orthorhombic La5RhAg2 (No. 62) was studied in r2SCAN, where its mean atomic volume equals 29.9 Å³/atom.